DFT results

ordered In0.1Ga0.1Al0.8As [Cm, No. 8], -1% isotropic strain within the (100) plane by PBE => directional harmonic mean hole mass ⟨1/mh*⟩⁻¹ 0.224 m_e, energy relative to the unstrained structure 2.038 meV/atom, mean biaxial stress (tension positive) -1.367 GPa
zinc-blende CdS [F-43m], +1.5% biaxial strain in the (111) plane by RPBE+D3 => directional harmonic mean hole mass ⟨1/mh*⟩⁻¹ 0.348 m_e [experiment: unstrained CdS (P63mc): hole mass = 0.8 m_e (300 K)]